## V_Si defect near SiO2-covered Si(001) (model 3), 4.8 Å on the Si side of interface 2, site bonded to 4 Si atoms
HISS results
remark: one site in one model; a nearby site is lower; a lower state of another sort isn't counted; the defect moves or rebonds away from this site; the same calculation in HSE06 missed its lab check
ε(0/-1) − E_VBM, Si: 0.67 eV